* zinc selenide ZnSe, under biaxial strain of -1.5% in the (001) plane: HSE06@PBE theoretical band gap 2.40 eV [measured: unstrained ZnSe (cubic, F-43m): band gap 2.67 eV (300 K)]